## PtNi₂Si (space group P4/mbm)
r2SCAN results
calculated band gap: 0.00 eV

## TiIrO4 (space group Cmmm)
the RPA on formation and cohesion (on r2SCAN's orbitals) results
remark: from hcp Ti
RPA energy of formation ΔE_f: -1.93 eV/atom

## Li4EuIn (space group I4/mmm)
r2SCAN results
calculated band gap: 0.00 eV

## Ga₃Nb₂Hf₃ (space group P6₃/mcm)
r2SCAN results
direction-averaged CLTE at 300 K (full QHA with r2SCAN): 7.6 ppm/°C
percentage of the positive CTE contribution offset by negative-Grüneisen modes at 300 K (r2SCAN): 0.00 %
r²SCAN coefficient of thermal expansion along the direction of lowest expansion at 300 K: 6.2 ppm/°C
largest principal thermal expansion coefficient at 300 K calculated with r2SCAN: 7.9 ppm/°C